## uncovered (110) face of tungsten, C atom (bonded to H, 2 C and Pt, and to W of the surface) of intact adsorbed Pt(MeCp)Me3, surface coverage 0.88 nm⁻²
r²SCAN ΔSCF on r²SCAN+rVV10 geometries results
remark: its lab check passed, but had no case like this; partly dissociated, with a bond stretched by over 18%; at best metastable, as a reacted form is lower
core-level C 1s binding energy (from the Fermi level, calibrated to one measured line): 284.11 eV

## amorphous oxide of Ga and Zn in the atomic ratio 1:1, Ga atom (bonded to 4 O; 3.99 Å from the defect) at an O vacancy holding two H (charge 0; as two H on metals; the missing O was bonded to 2 Ga and 1 Zn; nearest metals Ga at 1.8 Å, Ga at 2.1 Å, Zn at 2.1 Å, Ga at 3.5 Å and Zn at 3.7 Å)
HSE06 on r²SCAN geometries results
remark: such values missed their lab check; a learned potential made the glass
quadrupole coupling C_Q of ⁷¹Ga: 13.8 MHz